Crystal & Space group & System & Method & Static dielectric constant \\
\hline
KInC2O6 & R-3 & +1.6% biaxial strain in the (0001) plane, other dimensions held & DFT (r2SCAN) & 7.0 \\